When MgSe (zincblende, F-43m) is measured, the band gap is 4.0 eV. With HSE06+D3(BJ), we obtain for rock-salt MgSe [Fm-3m] a computed lowest direct bandgap of 3.626 eV.